ωB97M-V//r2SCAN+rVV10 gives the reaction O-GaMe2* + O3 → O-GaMe(CH2-OOOH)* (oxidant's insertion; following O-H* + GaMe3 → O-GaMe2* + CH4; the grafted Ga is bonded to one O and one OH of the surface) on α-cristobalite SiO₂(101) with 4.9 Q3 silanols (single Si-OH) per nm² (1.63 nm² surface cell) (remark: not checked against measurements; one determinant describes ozone poorly) a transition-state energy relative to the separated reactants of 0.67 eV and an activation energy of the reverse reaction of 2.96 eV.
rev-vdW-DF2//r2SCAN+rVV10 gives the reaction MoOF4 → MoOF3* + F* at a full inhibitor layer of aniline (bound by aniline → C6H6N* + ½ H2; 2.6 per nm²), less one molecule per cell, on clean molybdenum (110) surface (1.54 nm² supercell) (remark: not checked against measurements; from a constrained structure, not a true saddle) a transition-state energy relative to the separated reactants of -4.43 eV.
optB88-vdW//r2SCAN+rVV10 gives the reaction TaCl5 → TaCl4* + Cl* at a full inhibitor layer of aniline (bound by aniline → C6H6N* + ½ H2; 1.9 per nm²) on clean ruthenium (0001) surface (1.57 nm² supercell) (remark: not checked against measurements; a higher saddle may lie on the way; the inhibitors move aside, over an unknown barrier) a transition-state energy relative to the separated reactants of -2.25 eV, a barrier height measured from the adsorbed state of 0.11 eV and a ΔE‡ shift of the TS level by the inhibitor (inhibited − uninhibited, best site on each) of 0.97 eV.
r2SCAN+rVV10 predicts that the reaction Ru(tmm)(CO)3 → Ru(tmm)(CO)2* + CO* (Ru(tmm)(CO)3 = tricarbonyl(trimethylenemethane)ruthenium) at a full inhibitor layer of butanethiol (bound by BuSH → C4H9S* + H*; 5.1 per nm²), less one molecule per cell, on clean (001) surface of C54-TiSi₂ (1.57 nm² supercell) (remark: not checked against measurements; from a constrained structure, not a true saddle; the slab has a lower form) has a transition-state energy relative to the separated reactants of 0.89 eV, a barrier height measured from the adsorbed state of 1.37 eV and a ΔE‡ shift of the TS level by the inhibitor (inhibited − uninhibited, best site on each) of 3.28 eV.
rev-vdW-DF2 on r2SCAN+rVV10 geometries gives the reaction Si-O + H2O → Si-OH + H-O of one molecule with one Si-O bond in non-crystalline MgSiO₃ (one typical bond, r = 1.62 Å, θ(Si–O–Si) = 122°, nearest neighbors of attacked Si: 4 O, of leaving O: 2 Si) (remark: barely checked against measurements; a learned potential made the glass; other bonds change too; probably about 0.2 eV too low, to judge by coupled cluster on molecules; the search is unsure in glasses with a metal; the highest of 2 saddles; the attacked bond doesn't fully break) a barrier height ΔE‡ relative to the infinitely separated molecule and glass of 0.81 eV.
r2SCAN+rVV10 gives the reaction Ru(tmm)(CO)3 → Ru(tmm)(CO)2* + CO (Ru(tmm)(CO)3 = tricarbonyl(trimethylenemethane)ruthenium) at a full inhibitor layer of butylphosphonic acid (bound by BuPO3H2 + OH* → PC4H10O3* + H2O; 5.4 per nm²) on amorphous Al₂O₃ with 7.2×10¹⁴ OH/cm² (1.11 nm² supercell) (remark: not checked against measurements; a structure isn't fully relaxed; a surface atom is drawn up, over an unknown barrier; from a constrained structure, not a true saddle; one patch of a glass that a learned potential made; the reference layer relaxed to a lower form; the slab has a lower form) a transition-state energy relative to the separated reactants of 14.97 eV, a barrier height measured from the adsorbed state of 15.54 eV and a ΔE‡ shift of the TS level by the inhibitor (inhibited − uninhibited, best site on each) of 14.18 eV.
optB88-vdW//r2SCAN+rVV10 predicts that the reaction Mo(C6H6)* + H2 → MoH(C6H6)* + H* (with that H on an atom that held the fragment, with further changes of bonds) on amorphous Si3N4 with 4.3 NH2 and 4.3 NH per nm², carrying the product of Mo(C6H6)2 → Mo(C6H6)* + C6H6 (1.16 nm² supercell) (remark: not checked against measurements; a lower path may exist; its edge-sharing tetrahedra may be unusually reactive; one patch of a glass that a learned potential made; the precursor's own reaction is doubtful; the slab has a lower form) has a transition-state energy relative to the separated reactants of 1.26 eV.
optB88-vdW//r2SCAN+rVV10 predicts that the reaction Hf(NMe2)4 → C8H23HfN4* + H* (by C-H scission; Hf(NMe2)4 = tetrakis(dimethylamido)hafnium) at a full inhibitor layer of 1-octanethiol (bound by OctSH → C8H17S* + ½ H2; 6.1 per nm²), less one molecule per cell, on bare Cu(111) (1.48 nm² cell) (remark: not checked against measurements; from a constrained structure, not a true saddle) has a transition-state energy relative to the separated reactants of 4.02 eV and a barrier height measured from the adsorbed state of 4.85 eV.